Calculated properties

| Formula | Space group | Case | Method | Result |
|---|---|---|---|---|
| TaS2 | - | Nb substituting for Ta in a sheet, 25% Nb | PBEsol | average DOS within approximately ±0.4 eV of the Fermi level 0.449 states/eV per atom |
| NaH | Fm-3m | (001) surface, 21.6 Å film | HSE06@PBE | calculated energy band gap 4.10 eV |